Computed values

According to PBEsol on HSE06 geometries, interstitial H next to interstitial N in 4H-SiC (P63mc) (4H polytype, charge +1, spin 1/2, about Cs symmetry, nucleus: H with 1 C at 1.09 Å, part of the defect, 1.98 Å from the atom with the most spin) has an isotropic component of the ¹H hyperfine tensor of -9.88 MHz, a ¹H dipolar hyperfine coupling T (A∥ = a_iso + 2T) of 5.09 MHz and a Voronoi atomic spin population ρ of 0.009 electrons.
At the PBEsol on HSE06 geometries level, the Zn_{Si}–H_{i} center in diamond cubic elemental silicon (Fd-3m, #227) (charge 0, spin 1/2, about C1 symmetry, nucleus: H with 1 Si at 1.48 Å and 1 Zn at 1.75 Å, part of the defect, 3.23 Å from the atom with the most spin) (remark: probably depends on the cell's size) shows an isotropic component of the ¹H hyperfine tensor of -0.83 MHz, a ¹H dipolar hyperfine coupling T (A∥ = a_iso + 2T) of -0.71 MHz and a Voronoi atomic spin population ρ of 0.008 electrons.
According to HSE06 hybrid DFT, the Al_{Hf}–H_{i} center in baddeleyite-type hafnium dioxide (charge +1, spin 1/2, about C1 symmetry, nucleus: H with 1 O at 0.97 Å, part of the defect, 3.09 Å from the atom with the most spin) (remark: a lower, rearranged state exists) has an isotropic component of the ¹H hyperfine tensor of -0.62 MHz, a ¹H dipolar hyperfine coupling T (A∥ = a_iso + 2T) of 2.14 MHz and a Voronoi atomic spin population ρ of 0.000 electrons.
According to r²SCAN on HSE06 geometries, the F_{O}–H_{i} center in alpha-quartz silicon dioxide (charge -1, spin 1/2, about C1 symmetry, nucleus: H with 2 Si at 1.63 to 1.82 Å, part of the defect, 1.82 Å from the atom with the most spin) (remark: this charge is never the stable one) has an isotropic component of the ¹H hyperfine tensor of 410 MHz, a ¹H dipolar hyperfine coupling T (A∥ = a_iso + 2T) of 3.01 MHz and a Voronoi atomic spin population ρ of 0.232 electrons.
At the PBEsol on HSE06 geometries level, the H_{i}–H_{i} center in alpha-aluminium oxide (charge +1, spin 1/2, about C1 symmetry, nucleus: H with 1 O at 1.06 Å and 1 H at 1.14 Å, part of the defect, 1.14 Å from the atom with the most spin) (remark: this charge is never the stable one) shows an isotropic component of the ¹H hyperfine tensor of 78.3 MHz, a ¹H dipolar hyperfine coupling T (A∥ = a_iso + 2T) of 41.5 MHz and a Voronoi atomic spin population ρ of 0.090 electrons.